{"compound": "hydroxylated α-Al₂O₃(11̄02) surface with 4.1 terminal and 4.1 bridging OH groups per nm²", "system": "surface Al atom (bonded to 5 O, and to C of the adsorbate; 1.4 Å below the adsorbate-free surface's top heavy atom) beside reacted AlMe3 (split into C2H6Al (on Al and O) and CH3 (on Al)), coverage 0.82 per nm²", "method": "r²SCAN on r²SCAN+rVV10 geometries", "remark": "other products may be lower", "Q_Bader of Al (ground state) [e]": 2.46, "Bader charge on core-ionised Al, counting the hole's positive charge [e]": 2.76}
{"compound": "hydroxylated monoclinic HfO2(001), with 7.6 bridging OH per nm²", "system": "recoil ejection of Hf from the surface, kick along the outward normal to the Hf atom, which has 6 Hf-O bonds to the surface and lies 1.70 Å below the highest atom, 1.06 nm² cell at 0 K, one trajectory after a recoil of 12.63 eV, the departing fragment being the kicked atoms with any ligands that hung on them, less any that have broken away", "method": "r²SCAN molecular dynamics", "remark": "may be off, as the trajectory didn't conserve energy well", "total on-site magnetic moment of the departing fragment's atoms at 14.8 fs [Bohr magnetons]": 0.00, "total on-site magnetic moment of the departing fragment's atoms at 31.3 fs [Bohr magnetons]": 0.00, "total on-site magnetic moment of the departing fragment's atoms at 50.8 fs [Bohr magnetons]": 0.00, "total on-site magnetic moment of the departing fragment's atoms at 73.3 fs [Bohr magnetons]": 0.00, "total on-site magnetic moment of the departing fragment's atoms at 103.3 fs [Bohr magnetons]": 0.00, "total on-site magnetic moment of the departing fragment's atoms at 145.3 fs [Bohr magnetons]": 0.00}
{"compound": "the transition state of the gas-phase protolysis NiCp(NO) + HI → NiI(NO) + CpH", "system": "singlet path", "method": "ωB97X-D3(BJ)", "remark": "spin-contaminated", "distance between the Ni and C atoms of the bond being broken [Å]": 2.14, "Mayer bond order of the breaking Ni–C bond": 1.09, "distance between the H and I atoms of the bond being broken [Å]": 1.77, "Mayer bond order of the breaking H–I bond": 0.65, "r(Ni–I) for the bond being formed [Å]": 2.69, "Mayer bond index for the forming Ni-I bond": 0.42}
{"compound": "amorphous gallium-zinc oxide (2:1 Ga:Zn)", "system": "O atom (bonded to 3 Ga; to 4 Ga without the defect; 3.94 Å from the defect) at an O vacancy (charge +2; the missing O was bonded to 2 Ga and 1 Zn; nearest metals Ga at 1.9 Å, Ga at 2.2 Å, Zn at 2.5 Å, Ga at 3.4 Å and Ga at 3.5 Å)", "method": "HSE06 on r²SCAN geometries", "remark": "such values missed their lab check; a learned potential made the glass", "NQCC C_Q for ¹⁷O [MHz]": 4.18}
{"compound": "amorphous In-Zn oxide (In:Zn = 1:1)", "system": "In atom (bonded to 5 O at 2.07 to 2.42 Å), defect-free, quenched sample 7", "method": "r²SCAN with semicore states", "remark": "such values missed their lab check, which had only other elements; a learned potential made the glass", "C_Q (e²qQ/h) of ¹¹⁵In [MHz]": -201}
{"compound": "rhombohedral LAO", "system": "B dopant on an Al site (BAl)", "method": "DFT (r2SCAN)", "remark": "this charge state isn't settled", "net atomic charge of B from Bader analysis, defect charge state +4 [e]": 2.43, "net atomic charge of B from Bader analysis, defect charge state +2 [e]": 2.42, "net atomic charge of B from Bader analysis, defect charge state 0 [e]": 2.41}
{"compound": "Rh(acac)(CO)₂* → Rh(acac)(CO)* + CO* step on Rh(211) with 7.9 NH per 100 Å² preadsorbed", "system": "1.78 nm² cell, acac: acetylacetonate", "method": "rev-vdW-DF2", "remark": "the barrier may be too high, as the path starts above the reactants' lowest state; the layer rearranges into a higher form than its reference, and a lower one may exist", "transition-state Rh–C bond length for the bond being broken [Å]": 2.29, "magnitude of the TS imaginary frequency with the slab atoms held fixed [cm-1]": 191, "q_Bader(ads) at the TS [e]": -0.63, "change in forward activation energy on including zero-point energy [eV]": -0.05}
{"compound": "hydroxylated (001) surface of monoclinic ZrO₂ with 7.5 bridging OH groups per nm²", "system": "band of the O-H stretch of hydrogen-bonded OH bonded to two Zr (the higher in wavenumber of 2 such; 2 modes per cell) at the reacting site after the step O-H* + SiMe3(NMe2) → O-SiMe3* + HNMe2, 1.1 nm² cell", "method": "DFT (PBEsol)", "remark": "the product may have lower forms", "avg. bond length (stretching bonds) [Å]": 1.000}
{"compound": "bare Ir(111)", "system": "band of the Ir-H stretch of IrH bonded to 9 Ir (2 modes per cell) at the reacting site after the step H2 → H* + H* (H2 dissociates at a bond to H), 1.0 nm² cell", "method": "r²SCAN+rVV10", "remark": "the product may have lower forms", "avg. bond length (stretching bonds) [Å]": 1.591, "Cartesian spring constant between the bonded atoms along the internuclear axis [eV/Å²]": 16.6}
{"compound": "ordered In₀.₅Al₀.₅P", "space_group": "P4̄m2, No. 115", "system": "Na dopant on an In site (NaIn)", "method": "DD-RSH-CAM", "zero-phonon line (ZPL) for electron capture at q = -1 [eV]": 1.41, "Franck–Condon shift for electron capture at charge -1 [eV]": 0.20, "⟨ħω⟩ (e⁻ capture, initial q = -1) [meV]": 35, "lower-bound estimate of the Huang–Rhys parameter S for electron trapping in charge state -1": 5.7, "classical ΔEb for nonradiative electron capture at charge -1 [eV]": 1.86, "emission peak energy for radiative electron capture in charge state -1 [eV]": 1.21}
{"compound": "AlH(CH₃)₂ adsorbed on the Cp-precovered, Al/Ni-terminated NiAl(110) surface (3.7 Cp/nm²)", "system": "1.64 nm² cell", "method": "optB88-vdW//rev-vdW-DF2", "remark": "the same calculation in rev-vdW-DF2 missed its lab check on clean surfaces; the layer rearranges into a higher form than its reference, and a lower one may exist", "adsorbate binding energy (negative = attractive) [eV]": -1.34}
{"compound": "the aqueous cleavage of the Si-Si bond of SiH(OH)-SiH2 in the ring SiH(OH)(SiH2)5 (a cluster model of amorphous silicon) by HF2⁻", "system": "3 further explicit waters, etchant at 1 mol/L, associative path", "method": "B3LYP-D4/C-PCM", "remark": "this method missed its lab check", "Gibbs free energy rise ΔG (25 °C, between the two barrier-defining points of ωB97M-V) [kJ/mol]": 78.6}
{"compound": "amorphous Ga-Zn oxide (Ga:Zn = 1:1)", "system": "Zn atom (bonded to 4 O; 3.24 Å from the defect) at an O vacancy holding one H (charge -1; as H on metal; the missing O was bonded to 2 Ga and 2 Zn; nearest metals Ga at 1.7 Å, Zn at 2.1 Å, Ga at 2.3 Å, Zn at 2.4 Å and Zn at 2.8 Å)", "method": "DFT (r2SCAN)", "remark": "such values missed their lab check; a learned potential made the glass; it may ionize in a larger cell; metals trap two of the electrons; the sign means little, as η is near 1", "⁶⁷Zn C_Q [MHz]": -11.3, "quadrupolar asymmetry": 0.91}
{"compound": "intermetallic Os₂Al₃", "space_group": "I4/mmm, No. 139", "system": "freestanding 0.66-nm-thick (110)-oriented thin film, 3 atomic layers, 300 K, current along [1-10]", "method": "RPBE on rescaled r²SCAN geometries", "remark": "not checked against measurements", "Sharvin conductance per unit width [G₀/nm]": 6.76, "Sharvin conductance per unit area [×10¹⁵ S/m²]": 0.786, "(G_bal/A)/(G_bal/A)_bulk": 1.41, "ratio of electrical conductivity to that of the bulk for a common constant relaxation time": 0.836}
{"compound": "amorphous InGaZnO4 (cooled at 3 K/ps)", "system": "In atom (bonded to 5 O; to 4 O without the defect; 3.42 Å from the defect) at an O vacancy (charge +2; the missing O was bonded to 2 Ga and 2 Zn; nearest metals Ga at 2.1 Å, Zn at 2.2 Å, Zn at 2.3 Å, Ga at 2.4 Å and In at 3.4 Å)", "method": "DFT (r2SCAN)", "remark": "not checked against measurements; a learned potential made the glass; without the cell's charged background, about 0.2 eV higher per unit of positive charge; with the core hole its sign may differ", "In 1s binding energy shift in the initial-state approximation, relative to the In mean in the pristine film [eV]": 0.06, "In 1s BE shift (initial state only, same atom, defective minus pristine) [eV]": -0.11}
{"compound": "IrCl(CO)₃ + Al(C₂H₅)₃ → Ir(C₂H₅)(CO)₃ + Al(C₂H₅)₂Cl ligand-exchange transition state in the gas phase", "system": "singlet path", "method": "ωB97X-D3(BJ)", "r(Al–Cl) for the bond being formed [Å]": 2.30, "Mayer bond index for the forming Al-Cl bond": 0.56}
{"compound": "MoSi2", "space_group": "I4/mmm", "system": "Bi migration by the vacancy mechanism, on Si's site, paired with a vacancy of Si", "method": "optB86b-vdW on r²SCAN geometries", "remark": "not checked against measurements; may not be converged with the cell's size", "vacancy–solute binding energy, positive for attraction [eV]": 1.11}
{"compound": "wurtzite GaN with Ca on 8.33% of the cation sites and Sn on 8.33% of the cation sites", "system": "stress-free, one quasi-random Ga40Ca4Sn4N48 cell", "method": "r²SCAN+rVV10", "average length of bonds to Ca [Å]": 2.256}
{"compound": "Si-rich a-SiN:H with 13 at.% H (Si₅₂N₅₆H₁₆ model)", "system": "reaction Si-H + NH3 → Si-NH2 + H2 of one molecule with one Si-H bond, at one 1.48 Å bond picked for a low transition state, with the attacked Si bonded to 1 H and 3 N, and the leaving H to 1 Si", "method": "r²SCAN+rVV10", "remark": "the glass is a bond-switching model; other bonds change too; rough, as the saddle's unstable mode wasn't resolved; a higher saddle may lie on the way", "ZPE of the transition state minus that of the free gas and the empty glass [eV]": 0.01}
{"compound": "polar Pca2₁ phase of ZrO₂ with 6.25 cat.% Ca and 12.5 cat.% Ta", "system": "stress-free, one quasi-random Zr26Ta4Ca2O64 cell", "method": "r²SCAN+rVV10", "remark": "not checked against measurements", "K_VRH [GPa]": 203, "shear modulus (Voigt–Reuss–Hill average) [GPa]": 100}
{"compound": "rutile tin dioxide", "system": "Ca dopant on a Sn site (CaSn), charge +1, spin 3/2, about Cs symmetry, nucleus: Sn with 6 O at 2.00 to 2.11 Å, 2.09 Å from the atom with the most spin", "method": "DD-PBE0 on HSE06 geometries", "remark": "the ground state is unsure", "net unpaired spin inside the atomic Voronoi polyhedron [electrons]": -0.014}
{"compound": "an As dangling bond (backed by two Ga and one Al) with added F near the interface of Al2O3 on As-terminated GaAs(001)", "system": "1.0 Å into the GaAs from interface 2, the lower As-terminated (001) face of GaAs against Al2O3", "method": "hybrid DFT (HSE06)", "remark": "one site in one model; shallow levels aren't counted; a lower structure may be missing; the passivant also bonds to other atoms; the passivant doesn't stay bonded at the defect; includes a wider rearrangement of the stack; the defect moves or rebonds away from this site", "q(EF = E_VBM), GaAs [e]": 0.00, "stable charge state for the Fermi level at the GaAs conduction band minimum [e]": -2}
{"compound": "defect complex V_O + 2 H near the heterointerface of an amorphous ZrO₂ film on amorphous SiO₂", "system": "0.3 Å into the amorphous ZrO2 from interface 1", "method": "hybrid DFT (HSE06)", "remark": "one site in one model; a metastable level; the passivant doesn't stay bonded at the defect; the defect moves or rebonds away from this site; this method missed its lab check", "(+3/+2) charge transition level above the VBM of amorphous ZrO₂ [eV]": 1.60}
{"compound": "O vacancy in the near-interface region of SiO₂ on polar-face Al₀.₂₅Ga₀.₇₅N", "system": "4.1 Å into the amorphous SiO2 from interface 2, the N face, (000-1), of Al0.25Ga0.75N against SiO2, at a site bonded to 2 Si", "method": "TASK", "remark": "one site in one model; the same calculation in HSE06 missed its lab check", "energy of the +2/0 transition level relative to the valence-band edge of Al₀.₂₅Ga₀.₇₅N [eV]": 0.89}
{"compound": "antipolar Pbca ZrO₂ co-doped with 6.25% Y on the cation sublattice and 3.12% Cl on the anion sublattice", "system": "stress-free, one quasi-random Zr30Y2O62Cl2 cell", "method": "DFT (LDA)", "remark": "not checked against measurements", "smallest pseudocubic lattice constant [Å]": 5.034, "intermediate pseudo-cubic cell parameter [Å]": 5.071, "longest cell edge in the pseudocubic setting [Å]": 5.252}
{"compound": "intermetallic IrAl", "space_group": "Pm3̄m, No. 221", "system": "Br bound to the Al vacancy, Br next to 8 Ir and 6 Al", "method": "RPBE on rescaled r²SCAN geometries", "remark": "not checked against measurements; the real crystal is probably full of vacancies, unlike this ideal one; the small cell strains the interstitial, raising its energy", "binding energy Eb between the vacancy and the Br interstitial (zero-point vibrations omitted, positive if binding is favourable) [eV]": 5.09, "Br–vacancy binding energy (relative to interstitial Br, positive for attraction, with r2SCAN ZPE correction) [eV]": 5.11}
{"compound": "V_O near the SiO₂/Si(001) interface", "system": "0.0 Å into the Si from interface 1, total charge 0, reaction: Si-Si + NH3 → Si-NH2 + H-Si", "method": "DFT (r2SCAN)", "remark": "one path at one site in one model; the bonds that change differ from those named; may include a change elsewhere in the stack; more than one step, with one saddle converged; not checked against measurements", "forward reaction barrier [eV]": 1.97, "Ea,rev [eV]": 1.39}
{"compound": "amorphous indium-gallium oxide (1:2 In:Ga)", "system": "nearest metal to an H on metal at an O vacancy holding two H (charge 0)", "method": "LAK on r²SCAN geometries", "remark": "such values missed their lab check; a learned potential made the glass; some sites include a lasting rearrangement of the glass", "magnitude of the ⁷¹Ga quadrupole coupling constant C_Q, averaged over 15 sites where the metal is Ga [MHz]": 29.0, "minimum absolute ⁷¹Ga quadrupolar coupling constant C_Q among 15 sites where that atom is Ga [MHz]": 16.1, "maximum absolute ⁷¹Ga quadrupolar coupling constant C_Q among 15 sites where that atom is Ga [MHz]": 43.0, "SD (1σ) of absolute ⁷¹Ga C_Q values (15 Ga sites) [MHz]": 8.7, "⁷¹Ga mean absolute C_Q over 6 sites bonded to 3 O and 1 H [MHz]": 30.2, "⁷¹Ga mean absolute C_Q over 9 sites bonded to 4 O and 1 H [MHz]": 28.2}
{"compound": "Zr(CH₃NCH₂) at Al-terminated ZrAl₃(110) (D0₂₃ phase)", "method": "optB88-vdW//rev-vdW-DF2", "remark": "the same calculation in rev-vdW-DF2 missed its lab check", "formation energy referenced to solid Zr and gas-phase CH₄, NH₃ and H₂ [eV]": 1.32}
{"compound": "an O vacancy holding one H in amorphous In-Ti oxide (In:Ti = 5:1)", "system": "mean over sites", "method": "DD-PBE0 + transition-state theory with r²SCAN prefactors", "remark": "a learned potential made the glass; not checked against measurements; in r2SCAN it would probably ionise first at some sites", "log10 rate constant (s⁻¹) at 100 °C for transfer of H from metal to oxygen forming OH, lowest-barrier path, charge state +1": -0.9, "log10 rate constant (s⁻¹) at 250 °C for transfer of H from metal to oxygen forming OH, lowest-barrier path, charge state +1": 3.1, "log10 rate constant (s⁻¹) at 400 °C for transfer of H from metal to oxygen forming OH, lowest-barrier path, charge state +1": 5.4}
{"compound": "a shorted capacitor of polar (Pca21) Hf0.5Zr0.5O2 (111) between Ru(0001) electrodes", "system": "6 cation planes thick, ordered alloy, hcp Ru strained to fit the film, abrupt single-domain model, polarization counted from cubic fluorite, with Sn in place of all the outermost cations at its top interface, at the top electrode", "method": "r²SCAN+rVV10", "remark": "this method missed its lab check; includes any change in the interface's bonding", "electron barrier with polarization pointing away from the electrode minus that with it pointing toward the electrode [eV]": 0.36, "effective screening length [Å]": 0.053}
{"compound": "ZrO₂ with the monoclinic P21/c structure and dual cation substitution by Mg (6.25%) and Nb (12.5%)", "system": "stress-free, one quasi-random Zr26Nb4Mg2O64 cell", "method": "r²SCAN+rVV10", "remark": "not checked against measurements", "total energy relative to the ferroelectric orthorhombic phase (Pca21) [meV per formula unit]": -45.9}